DFT results

[r²SCAN+rVV10] Y6As2PTe3 in C2/m: ε″ (interband, 3 eV) = 7.2, ε″ (interband, 5 eV) = 10
[r²SCAN+U] Ba2CrSnO6 in I4/mmm: me* (DOS) = 4.4 m₀, CB effective density of states at 300 K = 2.3e+20 per cm³, energy separation to the next conduction band of the same spin = 0.00 eV, hole effective mass = 9.9 m₀, hole density-of-states effective mass = 9.2 m₀, Nv at 300 K = 7e+20 per cm³
[DFT-r2SCAN] Zr2AuGa3 in Cm: second-order elastic constant C44 = 86.4 GPa, second-order elastic constant C55 = 60.1 GPa, second-order elastic constant C66 = 77.2 GPa, second-order elastic constant C15 = -3.3 GPa, second-order elastic constant C25 = 13.5 GPa, second-order elastic constant C35 = -5.2 GPa
[r²SCAN with spin–orbit coupling] AcMgGeBr in R-3m: VB spin splitting = 0.00 meV, α (VB spin splitting) = 0.00 eV Å, energy separation of the spin-split conduction bands = 0.00 meV, SOC-induced spin-splitting parameter α (conduction band) = 0.00 eV Å